Computed values

A (001)-oriented slab of La<sub>3</sub>RhSe<sub>2</sub> (about 9 Å thick, orientation given in the ordered crystal's axes, with tellurium in place of the outermost selenium) was studied in r2SCAN meta-GGA, where its density of states within about 0.2 eV of the Fermi level equals 0.813 states/eV per atom.
Within r2SCAN meta-GGA, the (110) face of TiNb in I4/mmm (8.2 Å thick film) is found to have a density of states within about 0.2 eV of the Fermi level of 1.302 states/eV per atom.
A (110)-oriented slab of YScPd<sub>2</sub> (around 7 angstroms thick, outermost palladium swapped out for nickel) was studied in MS-B86bl, where its density of states within about 0.2 eV of the Fermi level equals 0.634 states/eV per atom.
A (100)-oriented slab of Sc<sub>2</sub>Au<sub>2</sub>Zn<sub>3</sub> (about 9 Å thick, orientation given in the ordered crystal's axes, with silver in place of the outermost gold) was studied in HSE06 hybrid DFT, where its density of states within about 0.2 eV of the Fermi level equals 0.498 states/eV per atom.